Q: What does PET-OMAD-S (machine-learned potential) give for Hg₂Cd₅S₄Se₃ in R3m?
A: The stiffness matrix element C44 is 12.68 GPa, the Poisson's ratio (Voigt–Reuss–Hill average) is 0.377, the polycrystalline longitudinal elastic wave velocity vl is 3.538 km/s, the S-wave velocity of the polycrystalline material is 1.573 km/s and the Debye temperature from elastic wave velocities is 177.6 K.

Q: What does PET-OMAD-S (machine-learned potential) give for TiPd2Al in P63/mmc?
A: The frequency of the lowest Γ-point optical mode (negative values denote imaginary frequencies) is 66.82 1/cm.

Q: What does GW (G₀W₀@r2SCAN) give for C₁₄H₁₆Cl₂N₂O₆ in P-1 (P = 0.5 GPa)?
A: The calculated VBM–CBM gap is 4.06 eV.

Q: What does DFT (r2SCAN) give for MgAg₂SnTe₃Se in Amm2 (Cm ordered phase, 42% dissimilar pairs)?
A: The formation enthalpy is -0.42 eV atom⁻¹.

Q: What does EAM (force field) give for TiTa₂W₄ in C2/m?
A: The isotropic shear modulus μ (Hill approximation) is 107.6 GPa, the Young's modulus (Voigt–Reuss–Hill average) is 279.8 GPa, the Poisson's ratio (Voigt–Reuss–Hill average) is 0.300, the polycrystalline longitudinal elastic wave velocity vl is 4.792 km/s, the S-wave velocity of the polycrystalline material is 2.562 km/s and the Debye temperature from elastic wave velocities is 334.2 K.

Task: estimate the HSE06+D3(BJ) result for TaW₃S₇Te in P3m1.
Answer: DOS within ~0.4 eV of EF 0.169 states/eV per atom

Q: What does DFT (r2SCAN) give for TiSiO₄ in I4₁/a?
A: The V/N is 8.9 Å³/atom.

Task: estimate the PET-OMat-S (machine-learned potential) result for Rb2Cu2TiS4 in P42/mcm (-0.5% biaxial strain in the (001) plane).
Answer: strain energy per atom 0.297 meV atom⁻¹ and mean in-plane normal stress in the tension-positive convention -0.406 GPa

Task: estimate the hybrid DFT (HSE06) result for Ba₂CuO₂F₂ in I4/mmm.
Answer: DOS within ~0.2 eV of EF 0.079 states/eV per atom

Task: estimate the DFT (r2SCAN) result for Zn₇S₅SeTe in R3m.
Answer: formation enthalpy -0.86 eV atom⁻¹

Task: estimate the vdW-DF2 result for PtS₂ in R-3m (P = 6 GPa).
Answer: calculated VBM–CBM gap 0.59 eV
When PtS2 (P-3m1) at ambient pressure is measured, the band gap is 0.95 eV (layer-type structure).

Q: What does DFT (r2SCAN) give for Na₃TaF₈ in C2/c ((100) plane strained biaxially by +1%)?
A: The strain energy per atom is 0.301 meV atom⁻¹ and the mean in-plane normal stress in the tension-positive convention is 0.799 GPa.

Q: What does DFT (r2SCAN) give for Pt₃Pd₂Cu in P-3m1 (P = 3 GPa)?
A: The V/N is 14.5 Å³/atom.

Q: What does r2SCAN+D3(BJ) give for ordered Bi₂Se₁.₅Te₁.₅ in R3m?
A: The formation enthalpy is -0.36 eV atom⁻¹.

Q: What does DFT (r2SCAN) give for TaPt₄Al₅ in P4/mmm?
A: The density ρ is 12.29 g/cm3, the nearest-neighbor distance averaged over all atoms is 2.667 Å, the lattice parameter a is 2.961 Å, the lattice parameter c is 16.90 Å and the ⟨d⟩ from the Pt site to its 8 NNs is 2.650 Å.

Task: estimate the DFT (PBEsol) result for Cu2SO3 in P21/c (+1.6% biaxial strain in the (010) plane).
Answer: median ħω of optical transitions 5.460 eV, strain energy per atom 1.718 meV atom⁻¹ and mean in-plane normal stress in the tension-positive convention 1.684 GPa

Task: estimate the RPA@r2SCAN result for Cr₂NbWN₄ in P3m1.
Answer: formation enthalpy -0.36 eV atom⁻¹

Task: estimate the DFT (PBEsol) result for PdNi₂CuIn₆ in Pm.
Answer: formation enthalpy -0.22 eV atom⁻¹

Task: estimate the GAM result for HfNi₇ in P-6m2.
Answer: DOS within ~0.2 eV of EF 1.466 states/eV per atom, spin polarization around the Fermi energy -71.00 % and maximum local spin moment 0.716 μB

Q: What does vdW-DF-cx give for Hf₃Pt₅ in Pbam (remark: doubtful: it includes the strain energy of another functional's geometry)?
A: The formation enthalpy is -1.05 eV atom⁻¹.

Q: What does PET-MAD-S 1.6 (machine-learned potential) give for In₈Sb₂AsP₃ in Pm (remark: without LO-TO splitting)?
A: The maximum zone-center phonon frequency (no LO-TO splitting) is 239 1/cm.

Task: estimate the DFT (r2SCAN) result for Cu₂ZnVS₄ in I-42m.
Answer: formation enthalpy -0.75 eV atom⁻¹

Task: estimate the MACE-MPA-0 (machine-learned potential) result for CoGaO₃ in P6₃/mmc.
Answer: bulk modulus 151 GPa

Task: estimate the DFT (r2SCAN) result for Co₃Ni₂Cu₂ in R3m (P = 9 GPa).
Answer: lattice parameter a 2.443 Å, lattice parameter c 42.45 Å, density ρ 9.565 g/cm3, nearest-neighbor distance averaged over all atoms 2.427 Å, minimum first-shell coordination distance d_min of Cu 2.443 Å and d_max from Cu to its first coordination shell 2.515 Å

Task: estimate the DFT (r2SCAN) result for a 2D sheet of TiSSe (+4% in-plane uniaxial strain perpendicular to the shortest lattice vector).
Answer: strain energy per atom 10.98 meV atom⁻¹ and σ2D (uniaxial, tensile positive) 2.702 N/m

Task: estimate the hybrid DFT (HSE06) result for Fe7Pd in Pmmm.
Answer: net spin moment 2.58 Bohr magnetons per atom

Task: estimate the DFT (r2SCAN) result for La₂Si₂O₇ in P2₁.
Answer: ⟨d⟩ from the Si site to its 6 NNs 1.912 Å

Q: What does DFT (PBEsol) give for Hf2VW3 in P4/mmm (on the lattice of Ta2VW3)?
A: The calculated VBM–CBM gap is 0.00 eV.

Q: What does hybrid DFT (HSE06) give for Sc₆SnGeN in F-43m (remark: doubtful: it includes the strain energy of another functional's geometry)?
A: The formation enthalpy is -0.85 eV atom⁻¹.

Task: estimate the DFT (r2SCAN) result for ZrIr₂Co in P4/mmm ((100) plane strained biaxially by -2.4%).
Answer: DOS within ~0.2 eV of EF 0.788 states/eV per atom, mean Fermi speed 4.243 10⁵ m/s, strain energy per atom 24.00 meV atom⁻¹ and mean in-plane normal stress in the tension-positive convention -11.30 GPa

Q: What does GLLB-SC give for Sc2GaF9 in P-3m1 (-3.6% uniaxial strain along [0001], other dimensions held) (remark: doubtful)?
A: The hole effective mass (harmonic mean over directions) is 2.240 m_0.

Q: What does WC give for CaAuBi in P6₃/mmc (P = 8 GPa) (remark: doubtful: it relaxed to a cell whose proportions differ from the given one's by over 8%)?
A: The calculated VBM–CBM gap is 0.00 eV.